DFT results

At the DFT (r2SCAN) level, interstitial H in loosely packed, low-density amorphous InGaZnO₄ (5.24 g/cm³) (charge -1, hydroxyl configuration, O coordinated to Ga at 1.85 Å and In at 2.18 Å, second-nearest O to H at 1.68 Å) (remark: a learned potential made the glass; this method's wavenumbers just missed their lab check) shows a harmonic O-H stretch wavenumber of 3166 cm-1, a O-H bond length of 0.992 Å and a Bader charge of H of 0.64 e.